DFT results

When AgAl₂ITe₃ (Cm, no. 8) is calculated with r2SCAN, the crystal density is 4.719 g/cm3, the mean distance to the closest neighbouring atom is 2.625 angstrom, the lattice parameter a is 14.27 angstrom, the unit-cell parameter b is 4.237 angstrom, the cell parameter along the c axis is 7.909 angstrom and the cell angle beta (conventional cell) is 98.80 deg.

We ran r2SCAN on Al₂As₂GaSb (I4̄m2, no. 119) (+1.5% uniaxial strain along [100]) and found that its mean atomic volume is 25 Å3/atom.

We ran optB86b-vdW on Cs₂S₃SeSrZn₂ (Cm, no. 8) (remark: doubtful: it includes the strain energy of another functional's geometry) and found that its mixing enthalpy with respect to C2/m Cs₂SrZn₂Se₄ and C2/m Cs₂SrZn₂S₄ is -1.684 meV per atom.

When GeNiSi (F4̄3m, no. 216) is calculated with HISS, the density of states N(E) averaged over approximately E_F ± 0.2 eV is 0.238 states/eV per atom and the Fermi-surface average of v_F is 9.769 10⁵ m/s.

When Mg₄STe₃ (R3m, no. 160) is calculated with HSE06, the mean atomic volume is 31 Å3/atom.

When GdO₄V (P4/nbm, no. 125) (-3% uniaxial strain along [110], other dimensions held) is calculated with PBEsol, the magnetization M is 1.2 μB/atom.

We ran PET-MAD-S 1.6 (machine-learned potential) on Ag₂CdGeSe₂Te₂ (Fmm2, no. 42) (remark: without LO-TO splitting) and found that its highest optical phonon frequency at Γ is 234 cm⁻¹.

When Al₂Se₃SrTe (Aem2, no. 39) is calculated with r2SCAN, the compression modulus is 31 GPa.